When vacancy-mediated molybdenum diffusion in hexagonal Ta₂AlC (space group P6₃/mmc, #194) (occupying the Al lattice site, associated with a missing Al atom) is calculated with DFT-r2SCAN, the μ(Mo) at the transition state is 0 μ_B, the relaxation volume at the saddle point is 1.8 Å³, the minimum Mo-Al distance at the transition state is 2.58 Å and the minimum Mo-Ta distance at the transition state is 2.61 Å.